PET-OMat-S (machine-learned potential) gives Co4Nb4SiGe3 [No. 215] a cell volume per atom of 15 A^3/atom. LDA (VWN) gives YLiBr4 [No. 10] a theoretical energy gap of 2.9 eV. r2SCAN+rVV10 predicts that Zr2MoSn2Se10 [P3m1] has a formation enthalpy of -0.9 eV per atom. DFT (PBEsol) gives AuPd2Te6 [No. 163] a formation enthalpy of -0.3 eV per atom. DFT (r2SCAN) predicts that Ti2RuGe2 [P4/mbm] has a formation enthalpy of -0.6 eV per atom. DFT (PBEsol) gives Mg6Si2NF [No. 225] a VRH shear modulus G of 47.44 GPa, a VRH-averaged elastic modulus E of 116.7 GPa, a C11 of 137.6 GPa, a C12 of 39.32 GPa, a C44 of 46.33 GPa and a polycrystalline Poisson's ratio ν (Hill average) of 0.230. BEEF-vdW predicts that SnSr2O4 [No. 138] (+1% uniaxial strain along [001]) has an optical absorption threshold at 10 per micron of 3.736 eV, a reflectance R at λ = 589 nm of 12.21 %, a refractive index at 589 nm of 2.074, an absorption index k at 589 nm of 0.000, a refractive index at 193 nm of 2.206 and an absorption index k at 193 nm of 0.899. hybrid DFT (HSE06) predicts that PbCd4S5 [No. 160] has a theoretical E_g^dir of 2.272 eV. DFT (LDA) predicts that Ni2FeMn [No. 47] (+1.5% uniaxial strain along [001]) (remark: not the ground state) has a DOS within ~0.2 eV of E_F of 1.344 states/eV per atom, an average v_F of 2.131 10⁵ m/s, a degree of spin polarisation around E_F of 34.34 % and a largest local magnetic moment (spin contribution) of 2.318 μB. DFT (r2SCAN) gives an ultrathin sheet of Ti2ZrHfSe8 (+0.5% uniaxial strain in its plane, at right angles to a shortest lattice vector) an ionisation energy of 5.7 eV. DFT (r2SCAN) gives a sheet of CdBr2 (-1% uniaxial strain in its plane, at right angles to a shortest lattice vector) a ⟨d_NN⟩ of 2.783 angstrom, a separation of the outermost nuclei along the surface normal of 3.148 angstrom, a shortest Cd–neighbor distance in the first coordination shell of 2.783 angstrom, a distance from Cd to its farthest first-shell neighbor of 2.800 angstrom and a transverse in-plane strain ε_trans of 0.366 %. DFT (r2SCAN) predicts that HfBaN2O8 [No. 147] (remark: doubtful) has an average electron effective mass of 2.97 m₀.